Computed values

Crystal & Space group & Functional & Remark & ΔEf [eV per atom] \\
\hline
Hf₃TiRh₄Bi₄ & P4̄3m & AM05 & - & -0.6 \\
ZnPbHg₂SeTe₃ & Pmm2 & HSE06 & - & -0.3 \\
Ba₂Ag₂SO₃ & Fmmm & MACE-MPA-0 (machine-learned potential) & - & -1.4 \\
CsRbAg₂Se₂ & P4mm & OFR2 & - & -0.7 \\
Co₄Al₃Ge & Pmmm & rVV10 & doubtful: it includes the strain energy of another functional's geometry & -0.4 \\
SrMgZrPt2 & I-4m2 & BLYP & - & -1.0 \\
InSnP & F4̄3m & PET-OMat-S (machine-learned potential) & - & 0.4 \\
HfSnSe4 & C2/m & SevenNet-l3i5 (machine-learned potential) & doubtful: it includes the strain energy of another functional's geometry & -0.8 \\